When the band of the antisymmetric C-H stretch of CH3 bonded to N (the higher in wavenumber of 2 such; one mode per cell) at the reacting site before the step N-Hf(NH2)(NEtMe)2* + NH3 → N-Hf(NH2)2(NEtMe)* + HNEtMe (earlier: Hf(NEtMe)4 binds at N-H and loses NEtMe as HNEtMe, then NH3 replaces the grafted group's NEtMe with NH2, releasing HNEtMe) on β-Si3N4(0001) with NH2 and NH coverages of 6.0 and 6.0 nm⁻² (1.5 nm² cell) is calculated with r²SCAN+rVV10, the average length of the bonds undergoing the stretching vibration is 1.095 Å and the Cartesian interatomic force constant along the bond is 29.2 eV/Å². We ran PBEsol on the band of the symmetric C-H stretch of CH3 bonded to C (2 modes per cell) at the reacting site after the step O-HfCl3* + iPrOH → O-HfCl2(OiPr)* + HCl (earlier: HfCl4 binds at O-H and loses Cl as HCl) on α-cristobalite SiO2(101) with 4.9 single silanols per nm² (1.6 nm² cell) (remark: another conformer than in r2SCAN+rVV10; the product may have lower forms) and found that its average length of the bonds undergoing the stretching vibration is 1.103 Å.